Task: estimate the GGA-PBEsol result for YAu4Al8 (space group I4/mmm).
Answer: electronic density of states near the Fermi level (within about 0.4 eV) 0.348 states/eV per atom

Task: estimate the r2SCAN meta-GGA result for Au2Ag7Sn3 (space group Amm2) (+2.4% shear strain between [010] and [100]) (remark: doubtful).
Answer: electronic density of states near the Fermi level (within about 0.4 eV) 0.273 states/eV per atom